{"formula": "CsHgTeO3", "sg": "#166", "xc": "HSE06 hybrid DFT", "theoretical lowest direct bandgap [eV]": 3.92, "theoretical Eg (with SOC) [eV]": 3.46}
{"formula": "CaCrO3", "sg": "#127", "xc": "r2SCAN+U", "theoretical lowest direct bandgap [eV]": 0.74}